Computed values

We ran HSE06 on Mg2Ir2P [P4/mbm] and found that its formation energy is -0.5 eV per atom.
When V4NbC4 [I4/m] is calculated with HSE06, the density of states within about 0.2 eV of the Fermi energy is 0.475 states/eV per atom.
We ran PBEsol on Cs2Pb2I2Cl3Br [Amm2] and found that its me* is 0.18 m_0.
We ran optB86b-vdW on TiW4 [P-1] and found that its density of states within about 0.4 eV of the Fermi energy is 0.640 states/eV per atom.
When K2MgH3F [Immm] (+1% biaxial strain in the (001) plane) is calculated with PBEsol (remark: without LO-TO splitting), the highest optical phonon frequency at Γ is 1174 1/cm.
We ran PBEsol on TaSn2 [I4/mcm] and found that its formation energy is -0.1 eV per atom.
When Sr2PtAl [R3m] (uniaxially strained by +2% along [11-20]) is calculated with PBEsol, the density of states within about 0.2 eV of the Fermi energy is 0.813 states/eV per atom, the average vF is 4.088 10⁵ m/s and the uniaxial stress (tension positive) is 0.436 GPa.
We ran HSE06+D3(BJ) on Hf2ZrS4Se2 [Cm] and found that its calculated lowest direct bandgap is 2.132 eV.
We ran PBEsol on Ba3As6N8O6 [P-3] and found that its orientationally averaged effective hole mass (harmonic average) is 2.219 m_0, its arithmetic mean of the Voigt and Reuss shear moduli is 34.93 GPa, its E_Hill is 89.79 GPa, its elastic stiffness c11 is 141.3 GPa, its elastic stiffness c12 is 53.12 GPa and its elastic stiffness c13 is 36.67 GPa.
We ran DD-RSH-CAM on H2Cd2O3 [P-3m1] and found that its calculated energy gap is 3.6 eV.
We ran EAM (force field) on ZrTiPd [P4/nmm] ((001)-plane biaxial strain: +0.8%) (remark: doubtful: it relaxed to a cell whose proportions differ from the given one's by over 8%) and found that its ΔE vs. the undeformed cell is 0.260 meV/atom and its direction-averaged in-plane stress σip (positive for tension) is 0.308 GPa.
We ran PBEsol on chalcopyrite silver aluminum telluride ((110)-plane biaxial strain: +0.8%) and found that its frequency of the lowest Γ-point optical mode (negative values denote imaginary frequencies) is 32.97 1/cm.